Calculated properties

At the transition-state theory on RPBE//r2SCAN+rVV10 level, the reaction Si2H6(g) → Si2H5* + H* (dissociative adsorption) at the two atoms of one dimer (bare Si and bare Si) on Cl-terminated Si(001)-(2×1) except at the reaction site (2.36 nm² surface cell) (remark: r2SCAN+rVV10 missed its lab check on barriers) shows a log10 of the rate of crossing the barrier in s⁻¹ (from the gas at 1 Torr, per free site, 400 °C) of -1.6, a log10 of the rate of crossing the barrier in s⁻¹ (from the gas at 1 Torr, per free site, 600 °C) of -0.8, a log10 of the rate of crossing the barrier in s⁻¹ (from the gas at 1 Torr, per free site, 800 °C) of -0.3 and a log10 of the rate of crossing the barrier in s⁻¹ (from the gas at 1 Torr, per free site, 1000 °C) of 0.1.

According to LAK ΔSCF on r2SCAN geometries, an In atom (with a share of the trapped electrons; neighbours O at 2.11 and 2.21 Å; nearest metal Zn at 2.66 Å; 2.28 Å from the defect) at an O vacancy holding one H (charge -1; as H on metal; the missing O was bonded to 2 In and 1 Zn; nearest metals Zn at 1.8 Å, In at 2.3 Å, In at 2.3 Å, Ga at 3.2 Å and Ga at 3.7 Å) in low-density amorphous InGaZnO$_{4}$ (4.75 g/cm³) (remark: not checked against measurements; a learned potential made the glass; metals trap two of the electrons, and in HSE06 such forms are almost never as stable as charge +1; without the cell's charged background, about 0.2 eV higher per unit of positive charge) has a core-level In 3d binding-energy shift (relative to its element's mean in the defect-free film) of -0.07 eV.

According to r2SCAN with half a core hole, an O atom (neighbours In at 2.13 Å (which has 6 O), In at 2.20 Å (6 O), In at 2.25 Å (6 O), In at 2.30 Å (6 O)) in amorphous 5:1:6 indium-gallium-zinc oxide (defect-free melt-quenched model 3, after rearrangement to a lower-energy configuration, 1 eV broadening, energies calibrated against the measured peak of ZnO) (remark: such values missed their lab check; a learned potential made the glass) has an onset of the O K-edge absorption (where the cross-section reaches 0.25 Mb) of 531.49 eV, a centroid of the O K-edge absorption (over 528 to 548 eV) of 538.00 eV, a peak energy of the O K-edge absorption (1st of 3 peaks) of 533.0 eV, a peak energy of the O K-edge absorption (2nd of 3 peaks) of 535.3 eV and a peak energy of the O K-edge absorption (3rd of 3 peaks) of 537.7 eV.

According to HSE06 hybrid DFT, V_O near the interface of SiO$_{2}$ and Si$_{3}$N$_{4}$, with SiO$_{2}$ on top (distance to interface 1 = 5.1 Å, in a-SiO$_{2}$, Si coordination number 2, E$_{F}$ − E$_{VBM}$(a-Si$_{3}$N$_{4}$) = 0, μ from the O$_{2}$ molecule) (remark: one site in one model; includes a wider rearrangement of the stack; not checked against measurements) has a formation energy (charge +1) of 4.48 eV.

According to r2SCAN with HSE06 band edges, a bismuth dopant on a silicon site ($\mathrm{Bi_{Si}}$) in β-silicon nitride (space group P6$_{3}$/m, #176) (at the chemical-potential limit giving the lowest formation energy, Δμ(Bi) = 0 eV, Δμ(Si) = -1.6 eV (elemental references)) (remark: not converged with the cell's size; not checked against measurements) has a formation energy with Fermi level at valence band top (charge +1) of 5.03 eV, a formation energy with Fermi level at valence band top (charge 0) of 6.90 eV, a formation energy with Fermi level at valence band top (charge -1) of 8.81 eV, a formation energy with Fermi level at valence band top (charge -2) of 13.66 eV and a formation energy with Fermi level in mid gap of 5.93 eV.

At the r2SCAN on HSE06 geometries level, the nitrogen–nitrogen complex ($\mathrm{N_{O}}$–$\mathrm{N_{O}}$) in beta-gallia (charge +1, spin 1/2, on the O site with 3 Ga at a mean 1.87 Å and the O site with 3 Ga at a mean 1.87 Å, about C2h symmetry, nucleus: Ga with 5 O at 1.90 to 2.08 Å and 1 N at 2.30 Å, 2.3 Å from the atom with the most spin, mean of 2 alike) (remark: this charge is never the stable one) shows a quadrupole coupling eQVzz/h of ⁶⁹Ga of 18.2 MHz and a net spin on the atom (in its Voronoi cell) of 0.028 electrons.

At the LAK with a full core hole on r2SCAN geometries level, an O atom (of a hydroxyl; neighbours In at 2.13 Å (which has 6 O), In at 2.16 Å (5 O), Ga at 2.28 Å (6 O); H at 0.985 Å; 0.99 Å from the defect) at interstitial H (charge +1; as a hydroxyl; nearest metals In at 2.6 Å, Ga at 2.8 Å, In at 2.8 Å, Ga at 3.0 Å and Ga at 3.0 Å) in amorphous In-Ga mixed oxide with a molar In-to-Ga ratio of 1:1 (spectrum broadened by 1 eV, photon energies calibrated using the experimental ZnO peak) (remark: such values missed their lab check; a learned potential made the glass) shows an onset of the O K-edge absorption (where the cross-section reaches 0.25 Mb) of 533.49 eV, a centroid of the O K-edge absorption (over 528 to 548 eV) of 539.70 eV, a peak energy of the O K-edge absorption (1st of 4 peaks) of 534.8 eV, a peak energy of the O K-edge absorption (2nd of 4 peaks) of 537.2 eV, a peak energy of the O K-edge absorption (3rd of 4 peaks) of 540.0 eV and a peak energy of the O K-edge absorption (4th of 4 peaks) of 544.5 eV.

According to r2SCAN+rVV10, a free-standing brookite TiO$_{2}$ nanosheet with (010) faces and 7 cation layers (orientation given in the axes of a 9.2 × 5.4 × 5.1 Å cell, both faces clean) (remark: the same calculation in HSE06 missed its lab check; the k-mesh can miss a band edge) has an ionisation energy (from the bulk band edge, mean of both faces) of 7.45 eV.

At the scalar-relativistic r2SCAN level, a single gas-phase pair of neutral P and Bi atoms (lowest electronic state found, unrestricted calculation) shows a net number of unpaired spins (0.3 Å apart) of 2, a net number of unpaired spins (0.35 Å apart) of 2, a net number of unpaired spins (0.4 Å apart) of 2, a net number of unpaired spins (0.45 Å apart) of 4, a net number of unpaired spins (0.6 Å apart) of 2 and a net number of unpaired spins (0.7 Å apart) of 0.00.

At the rev-vdW-DF2 on r2SCAN+rVV10 geometries level, the reaction Si-CH3 + HF → Si-F + CH4 of one molecule with one Si-CH3 bond in Si$_{27}$C$_{18}$O$_{45}$H$_{54}$ model of porous organosilicate glass (SiCOH) with two methyls for every three silicon atoms (at one 1.84 Å bond picked for a low transition state, with the attacked Si bonded to O at 1.62, O at 1.62, O at 1.63 and C at 1.84 Å, and the leaving C to H at 1.09, H at 1.09, H at 1.10 and Si at 1.84 Å at angles of 110°, 111° and 111° to the bond) (remark: not checked against measurements; the glass is a bond-switching model) shows an energy of the molecule beside the bond before it reacts (relative to the free gas and the empty glass) of -0.44 eV.

At the scalar-relativistic MP2 level, an isolated pair of neutral Ni and Zr atoms (lowest electronic state found, head-on collision, by centre-of-mass energy) (remark: not checked against measurements) shows a distance of closest approach (at 300 eV) of 0.799 Å, a distance of closest approach (at 1000 eV) of 0.600 Å and a distance of closest approach (at 3000 eV) of 0.4187 Å.

At the HISS level, interstitial H in amorphous In-Ga-Zn oxide (In:Ga:Zn = 4:1:1) (174-atom sample no. 2) (remark: a learned potential made the glass; the activation energy is too high, to judge by measurements; the highest saddle's energy is only estimated) shows a long-range migration barrier from the deepest site (charge +1) of 1.41 eV.

According to harmonic transition-state theory on rev-vdW-DF2, SiBr$_{3}$(a) → SiBr$_{2}$(a) + Br(a) on the W(110) facet (remark: this method missed its lab check on barriers; a reactant or product has no intact minimum; further bonds break past the saddle) has a log10 of the forward rate constant in s⁻¹ (200 °C) of 12.2, a log10 of the forward rate constant in s⁻¹ (300 °C) of 12.2 and a log10 of the forward rate constant in s⁻¹ (400 °C) of 12.2.

According to ωB97M-V//ωB97X-D3(BJ), gaseous CrOCl4 (name: tetrachlorooxochromium) (remark: spin-contaminated) has a Cr 3d share of the orbital emptied by vertical ionization of 61 %, a Cl 3p share of the orbital emptied by vertical ionization of 35 % and a root-mean-square radius of the orbital emptied by vertical ionization of 1.4 Å.

At the r2SCAN+rVV10 level, rock salt Ga0.75Sc0.25N with Lu on 16.7% of the cation sites (stress-free, one quasi-random Ga28Sc12Lu8N48 cell) shows a volume per cation site of 21.21 Å³.

According to rev-vdW-DF2, HCOO* on O-precovered Ru(0001), 11.8 O nm⁻² (surface cell area 1.02 nm²) has a net Bader charge on the adsorbate of -0.46 e, a work function change on adsorption of -0.43 eV and a highest harmonic wavenumber of the adsorbate of 2975 cm-1.